Cl1 F5 Pb2 [I4mm] | r²SCAN (remark: doubtful: the cell and its end members may not have kept one structure) | excess enthalpy over a mechanical mixture of Fm-3m PbF3 and Fm-3m PbCl3: -7.048 meV atom⁻¹